Simulation summary

compound & space group & system & method & result \\
\hline
hexagonal Tl$_{3}$Ga$_{9}$O$_{2}$S$_{13}$ & P$\bar{6}$ & phosphorus dopant on a sulfur site (PS) & r2SCAN, against HSE06's band edges & ionisation energy of the defect's deepest level with respect to the closer band edge 0.82 eV; dopant acceptor ionization energy E$_{A}$ − E$_{V}$ 0.82 eV \\
orthorhombic CdInO(BO$_{3}$) & Pnma & element: In & r2SCAN, initial state alone & average In 3d5/2 binding energy in the initial-state approximation 441.14 eV; maximum In 3d5/2 BE difference between sites (initial-state estimate) 0.00 eV \\